Simulation summary

PET-OMAD-S (machine-learned potential) run on NaYAsBr (R3m), +2% biaxial strain in the (0001) plane, other dimensions held finished: lowest zone-center optical phonon frequency (negative if imaginary) = 67.23 1/cm